Computed values

r2SCAN+rVV10 run on (201)-oriented MnNbS5 surface [No. 11], terminated by half a layer of S over 2 S, half a layer of S and S finished: direction-averaged surface stress (tensile positive) = 0.3 N/m
r²SCAN run on AuAlS2 [P63/mmc], (10-11) surface, ending in half a plane of Al over S finished: direction-averaged surface stress (tensile positive) = 0.2 N/m